DFT-r2SCAN run on amorphous InGaZnO4 of low density (4.75 g/cm³), O atom (bonded to 3 In; 2.66 Å from the defect) at an O vacancy holding one H (charge -1; as H on metal; the missing O was bonded to 3 In; nearest metals In at 1.6 Å, In at 1.9 Å, In at 2.1 Å, Zn at 3.0 Å and Zn at 3.3 Å) (remark: such values missed their lab check; a learned potential made the glass; it may ionize in a larger cell; metals trap two of the electrons, and in HSE06 such forms are almost never as stable as charge +1) finished: C_Q(¹⁷O) = -3.10 MHz, asymmetry ηQ of the quadrupole coupling tensor = 0.60
r2SCAN on r2SCAN+rVV10 geometries run on pristine W(110), intact adsorbed HCOOH, coverage 0.88 per nm² finished: adsorbate-modified work function = 4.38 eV
DLPNO-CCSD(T)/CBS//B3LYP-D4 plus ωB97M-V/SMD solvation run on aqueous cleavage of the Si-O bond of SiF2-O in the ring SiF2O(SiH2O) (a cluster model of strained SiO2) by F⁻, 3 further explicit waters, etchant at 1 mol/L, associative path (remark: this method missed its lab check; rough, as its top isn't a saddle) finished: ΔG‡ at 25 °C (maximum rise in G from the reactants or any prior minimum) = 41.2 kJ/mol, base-10 logarithm of the per-bond Eyring rate in s⁻¹ at 25 °C and an etchant concentration of 1 mol L⁻¹ = 5.6
HSE06//r2SCAN+rVV10 run on 2×1 dimer-reconstructed (100) face of Si0.5Ge0.5, with one H bonded to each dimer atom, once it has adsorbed 0.8 × 10¹⁴ O cm⁻², 1.23 nm² cell (remark: a rebuilt layer, which a real surface needn't reach; one random arrangement of the alloy; r2SCAN+rVV10 missed its lab check on level shifts) finished: valence-band maximum (VBM) of the upper half-slab on the absolute vacuum scale = -5.32 eV, LUMO energy of the top half of the slab with respect to the vacuum level = -3.35 eV